Calculated properties

1. vacuum-separated HfO2 (111) slab containing 5 cation planes and constructed from the non-centrosymmetric orthorhombic structure (space group Pca2_1), c-axis polarization, 45 Å² cell, 4 H2O added to each surface, 1 H⁺ relocated from the positively poled to the negatively poled surface: r2SCAN+rVV10 (remark: not checked against measurements) mean bond distance to the cations for 2-coordinate OH on the negatively polarised face 2.19 Å, mean Bader charge of μ_2-OH on the face at the negative end of the polarization -0.70 e, mean Bader charge of H2O bound to no cations (at the polarization's negative face) -0.02 e, mean metal–H2O distance for H2O bonded to 1 metal atom at the negative polar face 2.32 Å, mean Bader charge of H2O ligands bound to 1 cation on the face at the negative end of the polarization 0.01 e
2. vacuum-separated Hf0.5Zr0.5O2 (111) slab containing 5 cation planes and constructed from the non-centrosymmetric orthorhombic structure (space group Pca2_1), [001] polar axis, Hf and Zr on alternating atomic planes, adsorption of 1 H2O per face plus transfer of 1 H⁺ from the positive to the negative face in each 45 Å² cell: r2SCAN+rVV10 (remark: not checked against measurements) mean metal–OH distance for OH bonded to 2 metal atoms at the positive polar face 2.26 Å, average Bader charge of OH coordinated to 2 cations on the positively polarized surface -0.69 e